Computed values

With rVV10, we obtain for C16H4F6P2Se2 (P-1) (at 3 GPa) a volume of 11.2 Å³ per atom. With rVV10, we obtain for r-BN (R3m) (at 4.5 GPa) a mean electron effective mass of 0.48 electron masses. Calculations on TlHF2 (R-3m) with SevenNet-0 (machine-learned potential) (remark: without LO-TO splitting) yield a highest zone-center phonon frequency of 1443 cm⁻¹. With HSE06, we obtain for Bi₃In₃Te₅Se (Cm) a formation energy of -0.26 eV per atom. With HSE06, we obtain for CuAg₂Co₂ (I4mm) a calculated band gap of 0.00 eV. With N12, we obtain for NbRh (Pmma) a density of states within about 0.4 eV of the Fermi level of 0.924 states/eV per atom. With SevenNet-l3i5 (machine-learned potential), we obtain for W5S6 (P-31c) a volume of 15.4 Å³ per atom. Calculations on BiLiCa (P4/nmm) with PBEsol yield an elastic constant C13 of 22.47 GPa, an elastic constant C33 of 45.53 GPa, an elastic constant C44 of 26.75 GPa, a Poisson's ratio (Hill average) of 0.209, a longitudinal speed of sound in a polycrystal of 3.510 km/s and a transverse speed of sound in a polycrystal of 2.129 km/s. With SevenNet-0 (machine-learned potential), we obtain for Ga₆Al₂Lu (P6/mmm) a bulk modulus of 63 GPa. With PET-MAD-S 1.6 (machine-learned potential), we obtain for TaLaMg₂O₆ (R3̄) a volume of 12.8 Å³ per atom. Calculations on V₂O (P3̄m1) (using the Ti₂O cell parameters) with mBEEF yield a density of states within about 0.2 eV of the Fermi level of 1.406 states/eV per atom and a mean Fermi velocity of 2.426 10⁵ m/s. With PET-OMat-S (machine-learned potential), we obtain for Pt₃NiSrS₅O₃ (Cm) a volume of 20.6 Å³ per atom. Calculations on Ti3Co3Al2 (R32) with r2SCAN yield a density of states within about 0.2 eV of the Fermi level of 0.829 states/eV per atom. Calculations on Na₄TeO₅ (I4) ((110)-plane biaxial strain: -0.5%) with HSE06 yield a lattice constant c of 4.829 Å, a density of 3.875 g/cm³, a mean distance to the nearest neighbour of 2.053 Å, a shortest distance from Na to its first shell of neighbours of 2.294 Å, a longest distance from Na to its first shell of neighbours of 2.762 Å and a strain normal to the (110) plane of 0.181 %. With PBEsol, we obtain for NiRh₄Mo₃ (Cmm2) a formation energy of -0.07 eV per atom. Calculations on ordered ZnSn₀.₅Ge₀.₅As₀.₅Sb₁.₅ (P1) (at 1.5 gigapascals) with HSE06 (remark: doubtful) yield a calculated smallest direct gap of 0.651 eV.